Computed values

Task: estimate the r²SCAN, with half a hole result for layered LiCoO2 [R-3m, No. 166] (element: O, hole: half).
Answer: energy of the first inflection point in the half-core-hole (HCH) oxygen K-edge XANES 530.7 eV, half-core-hole (HCH) first-peak energy in O K-edge XAS 531.1 eV, half-core-hole O K-edge XANES first-peak cross-section 2.214 Mb and highest-intensity O K-edge XAS peak position (HCH) 531.1 eV